compound & space group & system & method & remark & energy difference ΔE with respect to the Pm arrangement having 46% dissimilar-atom pairs [meV atom⁻¹] \\
\hline
CdHgZn2Te4 & Pmm2 & Pm order with 62% unlike pairs & Stillinger-Weber (force field) & - & 1.217 \\
hafnium titanium zirconium oxide HfTiZr$_{2}$O$_{2}$ & No. 1 & - & DFT-LDA & doubtful: it includes the strain energy of another functional's geometry & -1.034 \\
Ni$_{2}$Fe$_{2}$Co$_{2}$Pd intermetallic & No. 8 & R3m order with 25% unlike pairs & r2SCAN meta-GGA & doubtful: it includes the strain energy of another functional's geometry & 14.90 \\